- MnFeGe in P4/nmm: r²SCAN+rVV10 highest magnetic moment on any atom 3.21 μB, μ0M 1.57 T, magnitude of the spin polarization at the Fermi level 13 %, FM stabilisation energy against the most favourable competing order 23 meV per magnetic atom
- Rb₂CrSnTe₄ in I222: r2SCAN highest magnetic moment on any atom 3.67 μB, μ0M 0.00 T, FM stabilisation energy against the most favourable competing order -28 meV per magnetic atom
- YCrB₄ in Cmmm: PBE highest magnetic moment on any atom 0.95 μB, μ0M 0.00 T, magnitude of the spin polarization at the Fermi level 0.0 %, FM stabilisation energy against the most favourable competing order -45.5 meV per magnetic atom
- KGdPd₆ in P4/mmm: r2SCAN highest magnetic moment on any atom 7.00 μB, μ0M 0.00 T, magnitude of the spin polarization at the Fermi level 0.0 %, FM stabilisation energy against the most favourable competing order 0.0 meV per magnetic atom
- BaSr₃Nb₂Mo₂O₁₂ in P-4: r2SCAN highest magnetic moment on any atom 1.35 μB, μ0M 0.00 T, FM stabilisation energy against the most favourable competing order -173 meV per magnetic atom
- Mn₆Au₂Sn in P4/nmm: r2SCAN highest magnetic moment on any atom 4.02 μB, μ0M 0.00 T, magnitude of the spin polarization at the Fermi level 0.0 %, FM stabilisation energy against the most favourable competing order -271.9 meV per magnetic atom
- MnCrF₆ in P2₁/c: r²SCAN+U (remark: the magnetic order is undecided) highest magnetic moment on any atom 3.30 μB, μ0M 0.48 T, FM stabilisation energy against the most favourable competing order -4 meV per magnetic atom
- TcO(SO4) in C2/c: HSE06 highest magnetic moment on any atom 1.40 μB, μ0M 0.00 T